Q: What does r²SCAN+rVV10 give for monoclinic Tl2ZnI4 (P21)?
A: The bulk/shear modulus ratio is 2.76, the speed of longitudinal sound waves is 1.95 km s⁻¹, the shear wave velocity is 0.96 km s⁻¹, the Debye velocity is 1.08 km s⁻¹, the T_Debye is 95 K and the theoretical minimum κL is 0.19 W m-1 K-1.

Q: What does DFT-r2SCAN give for NiAs-type PdSb (remark: metallic, and in good metals electrons carry most of the heat)?
A: The electron thermal conductivity ke at 300 K (WF law) is 50 W m-1 K-1, the bulk/shear modulus ratio is 3.47, the speed of longitudinal sound waves is 4.17 km s⁻¹, the shear wave velocity is 1.90 km s⁻¹, the Debye velocity is 2.14 km s⁻¹, the T_Debye is 233 K and the theoretical minimum κL is 0.59 W m-1 K-1.

Task: estimate the r²SCAN+U result for triclinic Ac2FePuO8 (P-1).
Answer: electron effective mass in a direction tilted 10 degrees from the perpendicular to the ab plane 1.6 m0, electron effective mass at 14° from [1−10] 4.7 m0 and electron effective mass at 19° from [110] 5.2 m0

Task: estimate the DFT-r2SCAN result for Cu5Au5Al2 (C2/m).
Answer: reflectance at 450 nm 52 %, reflectance at 550 nm 57 %, reflectance at 633 nm 79 % and reflectance at 650 nm 82 %

Task: estimate the DFT-r2SCAN result for Mn3NiRh4 (Pmmm).
Answer: resistivity–mean free path product along the worst axis 10.8 ×10⁻¹⁶ Ω m² and degree of transport spin polarisation -6 %

Task: estimate the DFT-r2SCAN result for monoclinic RbGdTe2O8 (C2/c).
Answer: calculated direct gap Eg^dir 2.77 eV and calculated fundamental gap including spin–orbit effects 2.76 eV

Q: What does r²SCAN+U+rVV10 shifted to the HSE06 gap give for tetragonal Cs3VCl7 (P4/mbm)?
A: The n∞ is 1.85, the high-frequency relative permittivity is 3.42, the n at 589 nm is 2.01, the birefringence Δn at long wavelengths is 0.005, the birefringence at 589 nm is 0.014 and the E_onset (direct absorption, α = 1/μm) is 2.18 eV.

Task: estimate the DFT-r2SCAN result for monoclinic MgNi2In2 (P21/m).
Answer: wavelength of the reflectance dip 630 nm and dip reflectance 43 %

Task: estimate the DFT-r2SCAN result for Y2PdAuGa4 (Amm2).
Answer: interband ε2 averaged over 800–2500 nm 32

Q: What does r²SCAN+rVV10 give for monoclinic Tl3SmSb2Se6 (C2/m)?
A: The Sb 5p electron count per atom (filled states) is 2.4, the Se 4p electron count per atom (filled states) is 4.5 and the mean energy of the filled selenium 4p states measured from the valence band edge is -2.41 eV.

Q: What does DFT-r2SCAN give for Ho3Au3Sb4 (I-43d)?
A: The electron DOS effective mass is 0.47 m0, the effective DOS Nc (T = 300 K) is 8e+18 cm^-3, the energy separation between the two lowest conduction bands is 0.00 eV, the valence-band hole effective mass is 1.0 m0, the density of states effective mass of holes is 4.6 m0 and the effective density of states in the valence band at 300 K is 2.5e+20 cm^-3.

Task: estimate the DFT-r2SCAN result for NdNpO4 (R-3m).
Answer: CBM effective mass 6.60 m0

Q: What does DFT-r2SCAN give for hexagonal Hf2Ga (P63/mmc)?
A: The mean Bader atomic volume of hafnium is 17.8 Å³ and the mean Bader atomic volume of gallium is 22.1 Å³.

Q: What does r²SCAN+U give for orthorhombic NaMoO(P2O7) (P212121)?
A: The energy offset ΔE to the next same-spin valence band is 0.00 eV.

Task: estimate the DFT-r2SCAN result for orthorhombic YNbPd2Sn2 (Pmn21).
Answer: electron DOS effective mass 1.4 m0, effective DOS Nc (T = 300 K) 4e+19 cm^-3, energy separation between the two lowest conduction bands 0.00 eV, valence-band hole effective mass 0.91 m0, density of states effective mass of holes 1.5 m0 and effective density of states in the valence band at 300 K 4.6e+19 cm^-3

Task: estimate the DFT-HSE06 result for monoclinic KAlF4 (P21/m).
Answer: calculated direct gap Eg^dir 9.42 eV and calculated fundamental gap including spin–orbit effects 9.42 eV